1. F/Mo(110) at a coverage of 1.2 atoms/nm², recoil ejection of F from the surface, outermost surface F, 3-fold coordinated to Mo, kicked straight out along the normal, lateral cell area 0.84 nm², 0 K: r2SCAN molecular dynamics (remark: not checked against measurements) outward kinetic energy left to the F once it has escaped (estimated after a recoil of 7.593 eV) 2.33 eV
2. AlN(0001) at an F coverage of 3/4 relative to the outermost Al atoms, recoil ejection of F from the surface, F bonded to 2 Al atoms of the slab and 0.49 Å lower than the highest atom, initial velocity along the outward normal, 1.00 nm² supercell, T = 0 K: r2SCAN molecular dynamics (remark: not checked against measurements; the fragment may still share charge with the slab where its flight was stopped) outward kinetic energy left to the F once it has escaped (estimated after a recoil of 8.005 eV) 0.15 eV